Calculated properties

At the rev-vdW-DF2 level, CH3CH(CH3)C(CH3)CH3 on Ru(10-15) shows a minimum adsorbate–surface C–Ru distance of 2.15 angstrom, a minimum adsorbate–surface H–Ru distance of 1.80 angstrom, a longest carbon-carbon bond length in the adsorbate of 1.53 angstrom and a C–H bond length in the adsorbate of 1.24 angstrom.